Task: estimate the r2SCAN+U result for CrTiF6 [I4/mmm, #139].
Answer: formation energy per atom -3.29 eV/atom